First-principles data

Compound & Space group & Method & Result \\
\hline
Pd$_5$Bi & C2/m & r²SCAN & electric field gradient V$_{zz}$ at Bi 3.30 ×10²¹ V/m²; EFG asymmetry parameter η at the Bi site 0.63; size of the Bi NMR quadrupolar coupling C$_Q$ 33.7 MHz; frequency of the uppermost Bi NQR line 5.43 MHz \\
HfMnFe & Imma & r²SCAN & electric field gradient V$_{zz}$ at Hf 2.74 ×10²¹ V/m²; EFG asymmetry parameter η at the Hf site 0.78; size of the Hf NMR quadrupolar coupling C$_Q$ 223 MHz; frequency of the uppermost Hf NQR line 44.7 MHz; electric field gradient V$_{zz}$ at Mn -3.34 ×10²¹ V/m²; EFG asymmetry parameter η at the Mn site 0.09 \\
Cs7NaSi8 & Pa-3 & r²SCAN & electric field gradient V$_{zz}$ at Na -2.20 ×10²¹ V/m²; EFG asymmetry parameter η at the Na site 0.00; size of the Na NMR quadrupolar coupling C$_Q$ 5.54 MHz; frequency of the uppermost Na NQR line 2.77 MHz \\
HfAgZn & P4/nmm & r²SCAN & electric field gradient V$_{zz}$ at Zn -0.92 ×10²¹ V/m²; EFG asymmetry parameter η at the Zn site 0.00; size of the Zn NMR quadrupolar coupling C$_Q$ 2.71 MHz; frequency of the uppermost Zn NQR line 0.812 MHz \\
caesium zirconate & Cmcm & r²SCAN & electric field gradient V$_{zz}$ at Cs -5.89 ×10²¹ V/m²; EFG asymmetry parameter η at the Cs site 0.51; size of the Cs NMR quadrupolar coupling C$_Q$ 0.489 MHz; frequency of the uppermost Cs NQR line 0.102 MHz; electric field gradient V$_{zz}$ at Zr -6.20 ×10²¹ V/m²; EFG asymmetry parameter η at the Zr site 1 \\
C14H14N4O4Zn & Cc & r2SCAN+rVV10 & electric field gradient V$_{zz}$ at Zn 2.49 ×10²¹ V/m²; EFG asymmetry parameter η at the Zn site 0.93; size of the Zn NMR quadrupolar coupling C$_Q$ 7.36 MHz; frequency of the uppermost Zn NQR line 1.97 MHz \\
Ca$_2$NiIn$_8$ & P4/mmm & r²SCAN & electric field gradient V$_{zz}$ at Ca 0.37 ×10²¹ V/m²; EFG asymmetry parameter η at the Ca site 0.00; size of the Ca NMR quadrupolar coupling C$_Q$ 0.360 MHz; frequency of the uppermost Ca NQR line 0.077 MHz; electric field gradient V$_{zz}$ at Ni -1.09 ×10²¹ V/m²; EFG asymmetry parameter η at the Ni site 0.00 \\
Sc$_2$RuAl$_3$ & R$\bar{3}$m & r²SCAN & electric field gradient V$_{zz}$ at Sc 1.17 ×10²¹ V/m²; EFG asymmetry parameter η at the Sc site 0.00; size of the Sc NMR quadrupolar coupling C$_Q$ 6.24 MHz; frequency of the uppermost Sc NQR line 1.34 MHz; electric field gradient V$_{zz}$ at Ru 1.57 ×10²¹ V/m²; EFG asymmetry parameter η at the Ru site 0.00 \\
Tl$_2$OsBr$_6$ & I4/mmm & r2SCAN+rVV10 & electric field gradient V$_{zz}$ at Tl -2.94 ×10²¹ V/m²; EFG asymmetry parameter η at the Tl site 0.00 \\
Sc$_8$Ni$_2$Al & C2/m & r²SCAN & electric field gradient V$_{zz}$ at Ni 4.34 ×10²¹ V/m²; EFG asymmetry parameter η at the Ni site 0.77; size of the Ni NMR quadrupolar coupling C$_Q$ 17.0 MHz; frequency of the uppermost Ni NQR line 9.31 MHz; electric field gradient V$_{zz}$ at Al 2.60 ×10²¹ V/m²; EFG asymmetry parameter η at the Al site 0.85 \\
Sc$_2$TiCu & P4/mmm & r²SCAN & electric field gradient V$_{zz}$ at Sc -0.80 ×10²¹ V/m²; EFG asymmetry parameter η at the Sc site 0.00; size of the Sc NMR quadrupolar coupling C$_Q$ 4.26 MHz; frequency of the uppermost Sc NQR line 0.913 MHz; electric field gradient V$_{zz}$ at Ti -0.67 ×10²¹ V/m²; EFG asymmetry parameter η at the Ti site 0.00 \\
C$_{13}$H$_{17}$ClN$_4$O$_4$ & P2$_1$ & r2SCAN+rVV10 & electric field gradient V$_{zz}$ at Cl 34.6 ×10²¹ V/m²; EFG asymmetry parameter η at the Cl site 0.01; size of the Cl NMR quadrupolar coupling C$_Q$ 68.3 MHz; frequency of the uppermost Cl NQR line 34.1 MHz \\
YbClF & P4/nmm & r²SCAN & electric field gradient V$_{zz}$ at F 0.84 ×10²¹ V/m²; EFG asymmetry parameter η at the F site 0.00 \\
BaAgInBi$_2$ & I$\bar{4}$m2 & r2SCAN+rVV10 & electric field gradient V$_{zz}$ at In -1.07 ×10²¹ V/m²; EFG asymmetry parameter η at the In site 0.00; size of the In NMR quadrupolar coupling C$_Q$ 19.9 MHz; frequency of the uppermost In NQR line 3.32 MHz; electric field gradient V$_{zz}$ at Bi -41.6 ×10²¹ V/m²; EFG asymmetry parameter η at the Bi site 0.96 \\
YPd2Ga2 & I4/mmm & r²SCAN & electric field gradient V$_{zz}$ at Y -0.97 ×10²¹ V/m²; EFG asymmetry parameter η at the Y site 0.00; electric field gradient V$_{zz}$ at Pd -0.81 ×10²¹ V/m²; EFG asymmetry parameter η at the Pd site 0.00; size of the Pd NMR quadrupolar coupling C$_Q$ 12.9 MHz; frequency of the uppermost Pd NQR line 3.87 MHz \\
DyIBr$_2$ & C2/m & r2SCAN+rVV10 & electric field gradient V$_{zz}$ at I -15.0 ×10²¹ V/m²; EFG asymmetry parameter η at the I site 0.08; size of the I NMR quadrupolar coupling C$_Q$ 249 MHz; frequency of the uppermost I NQR line 74.6 MHz; electric field gradient V$_{zz}$ at Br -9.19 ×10²¹ V/m²; EFG asymmetry parameter η at the Br site 0.24 \\
ScPSe & P4/nmm & r²SCAN & electric field gradient V$_{zz}$ at Se -0.93 ×10²¹ V/m²; EFG asymmetry parameter η at the Se site 0.00 \\
MgAu2Al & P4/mmm & r²SCAN & electric field gradient V$_{zz}$ at Mg 0.04 ×10²¹ V/m²; electric field gradient V$_{zz}$ at Al -0.05 ×10²¹ V/m²; EFG asymmetry parameter η at the Al site 0.00; size of the Al NMR quadrupolar coupling C$_Q$ 0.177 MHz; frequency of the uppermost Al NQR line 0.053 MHz \\
C18H8F6N2 & P21/c & r2SCAN+rVV10 & electric field gradient V$_{zz}$ at N -8.44 ×10²¹ V/m²; EFG asymmetry parameter η at the N site 0.12; size of the N NMR quadrupolar coupling C$_Q$ 4.17 MHz; frequency of the uppermost N NQR line 3.25 MHz \\
Ti$_4$Mn$_2$Si$_5$ & Ibam & r²SCAN & electric field gradient V$_{zz}$ at Mn -5.04 ×10²¹ V/m²; EFG asymmetry parameter η at the Mn site 0.79; size of the Mn NMR quadrupolar coupling C$_Q$ 40.2 MHz; frequency of the uppermost Mn NQR line 11.0 MHz \\
ZrNb4S8 & P63/mmc & r²SCAN & electric field gradient V$_{zz}$ at Zr -9.92 ×10²¹ V/m²; EFG asymmetry parameter η at the Zr site 0.00; size of the Zr NMR quadrupolar coupling C$_Q$ 42.2 MHz; frequency of the uppermost Zr NQR line 12.7 MHz \\
gadolinium monosilicide & Pnma & r²SCAN & electric field gradient V$_{zz}$ at Gd -4.46 ×10²¹ V/m²; EFG asymmetry parameter η at the Gd site 0.10; size of the Gd NMR quadrupolar coupling C$_Q$ 137 MHz; frequency of the uppermost Gd NQR line 68.5 MHz; electric field gradient V$_{zz}$ at Si -2.88 ×10²¹ V/m²; EFG asymmetry parameter η at the Si site 0.65 \\
Tl$_2$CrBr$_4$ & I4/mmm & r2SCAN+U+rVV10 & electric field gradient V$_{zz}$ at Tl -5.05 ×10²¹ V/m²; EFG asymmetry parameter η at the Tl site 0.00; electric field gradient V$_{zz}$ at Cr 3.19 ×10²¹ V/m²; EFG asymmetry parameter η at the Cr site 0.00; size of the Cr NMR quadrupolar coupling C$_Q$ 11.6 MHz; frequency of the uppermost Cr NQR line 5.79 MHz \\
Ru$_2$NbSn & I4/mmm & r²SCAN & electric field gradient V$_{zz}$ at Ru -0.27 ×10²¹ V/m²; EFG asymmetry parameter η at the Ru site 0.00; size of the Ru NMR quadrupolar coupling C$_Q$ 2.95 MHz; frequency of the uppermost Ru NQR line 0.886 MHz; electric field gradient V$_{zz}$ at Nb -0.54 ×10²¹ V/m²; EFG asymmetry parameter η at the Nb site 0.00 \\
MoCr$_2$ & Cmcm & r²SCAN & electric field gradient V$_{zz}$ at Mo -1.78 ×10²¹ V/m²; EFG asymmetry parameter η at the Mo site 0.55; size of the Mo NMR quadrupolar coupling C$_Q$ 0.947 MHz; frequency of the uppermost Mo NQR line 0.270 MHz \\
CuMgP$_2$O$_7$ & C2 & r2SCAN+U & electric field gradient V$_{zz}$ at Cu -21.8 ×10²¹ V/m²; EFG asymmetry parameter η at the Cu site 0.04; size of the Cu NMR quadrupolar coupling C$_Q$ 116 MHz; frequency of the uppermost Cu NQR line 57.9 MHz; electric field gradient V$_{zz}$ at Mg 2.67 ×10²¹ V/m²; EFG asymmetry parameter η at the Mg site 0.20 \\
Y$_2$NbRh$_5$Ga$_2$ & P4/mbm & r²SCAN & electric field gradient V$_{zz}$ at Y -3.91 ×10²¹ V/m²; EFG asymmetry parameter η at the Y site 0.69; electric field gradient V$_{zz}$ at Nb -2.30 ×10²¹ V/m²; EFG asymmetry parameter η at the Nb site 0.00; size of the Nb NMR quadrupolar coupling C$_Q$ 17.8 MHz; frequency of the uppermost Nb NQR line 2.96 MHz \\
In$_3$SnSe$_4$ & I4/mmm & r2SCAN+rVV10 & electric field gradient V$_{zz}$ at Sn 0.42 ×10²¹ V/m²; EFG asymmetry parameter η at the Sn site 0.00 \\
Fe$_{12}$GaSi$_3$ & R$\bar{3}$m & r²SCAN & electric field gradient V$_{zz}$ at Ga 0.25 ×10²¹ V/m²; EFG asymmetry parameter η at the Ga site 0.00; size of the Ga NMR quadrupolar coupling C$_Q$ 1.02 MHz; frequency of the uppermost Ga NQR line 0.512 MHz \\
CsPbAlSe$_3$ & Cmcm & r2SCAN+rVV10 & electric field gradient V$_{zz}$ at Al -3.09 ×10²¹ V/m²; EFG asymmetry parameter η at the Al site 0.27; size of the Al NMR quadrupolar coupling C$_Q$ 10.9 MHz; frequency of the uppermost Al NQR line 3.24 MHz \\
Y$_2$CuAl$_3$ & P3m1 & r²SCAN & electric field gradient V$_{zz}$ at Cu 2.90 ×10²¹ V/m²; EFG asymmetry parameter η at the Cu site 0.00; size of the Cu NMR quadrupolar coupling C$_Q$ 15.4 MHz; frequency of the uppermost Cu NQR line 7.71 MHz \\
Tl$_2$SrMnF$_6$ & Pmmn & r2SCAN+U & electric field gradient V$_{zz}$ at Mn -1.10 ×10²¹ V/m²; EFG asymmetry parameter η at the Mn site 0.34; size of the Mn NMR quadrupolar coupling C$_Q$ 8.80 MHz; frequency of the uppermost Mn NQR line 2.58 MHz \\